compound, method, remark, Cl-Si distance in the transition state (breaking bond) [Å], magnitude of the transition state's imaginary frequency (rigid slab) [cm-1], net Bader charge on the adsorbate in the transition state [e], zero-point correction to the forward barrier [eV]
dissociation of adsorbed SiCl4 into adsorbed SiCl3 and Cl on Co(0001), rev-vdW-DF2, DFT didn't follow the whole path, 2.11, 118, -0.25, -0.03